Calculated properties

a-Si3N4 surface bearing 4.3 NH2 groups and 4.3 NH groups per nm², tricarbonyl(2,3-dimethylbutadiene)ruthenium adsorbed on a full inhibitor layer of acetic acid (bound by AcOH + NH2* → C2H3O2* + NH3; 4.3 per nm²), less one molecule per cell,, surface cell area 1.16 nm² / r2SCAN+rVV10 (remark: one patch of a glass that a learned potential made; the slab has a lower form) / shortest distance from the molecule's O to the surface's Si: 3.02 Å / height of the precursor's Ru above the undisturbed layer's top heavy atom: 1.3 Å / net Bader charge of the adsorbed molecule: -0.01 e
NiSi(010) (bare, space group Pnma, shortest axis b), RuO4 adsorbed, surface cell area 1.13 nm² / r2SCAN+rVV10 (remark: the adsorbed molecule has a nearly broken bond; the slab has a lower form) / shortest distance from the molecule's O to the surface's Si: 1.60 Å / shortest distance from the molecule's O to the surface's Ni: 1.84 Å / shortest distance from the molecule's Ru to the surface's Si: 2.56 Å / elongation of the molecule's most stretched Ru-O bond on adsorption: 23 % / net Bader charge of the adsorbed molecule: -3.51 e
a-SiO2 with a surface OH coverage of 4.1 per nm², tricarbonyl(trimethylenemethane)ruthenium adsorbed on a full inhibitor layer of methanesulfonic acid (bound by MeSO3H + OH* → CH3SO3* + H2O; 3.4 per nm²), surface cell area 1.45 nm² / r2SCAN+rVV10 (remark: one patch of a glass that a learned potential made; the slab has a lower form) / shortest distance from the molecule's O to the surface's Si: 3.18 Å / height of the precursor's Ru above the undisturbed layer's top heavy atom: 0.7 Å / net Bader charge of the adsorbed molecule: 0.00 e